DFT results

compound	space group	system	theory	calculated bandgap [eV]
rhombohedral CaIPZr	R3m	-	sX-LDA	0.00
Ba3Pb5O8	I4mm	-	PBEsol+D3(BJ)	1.58
orthorhombic HgInPdPt	Pmmm	-	HSE	0.00
tetragonal FeGe3Ir4Sr2	P-4m2	+0.75% [110] uniaxial strain	GGA-PBEsol	0.00
W2CoB2	P4/mbm	-	r²SCAN	0.00
tetragonal Al4Ni	I4/m	ε_biax = -1.2% in the (001) plane	HSE	0.00
orthorhombic F2RbTl	Amm2	-	HSE	4.24
AgCuF6	P312	-	GGA-PBEsol	0.00